First-principles data

PET-MAD-S 1.6 (machine-learned potential) run on Rb2Mg2H4ClF [I4/mmm] (remark: doubtful: the cell and its end members may not have kept one structure) finished: energy of mixing from RbMgH2F and RbMgH2Cl in the P4/mmm structure = 23.09 meV/atom